DFT results

- monoclinic Cu2MgGeS2Te2 (#5): DFT (PBEsol) volume 23.0 Å³ per atom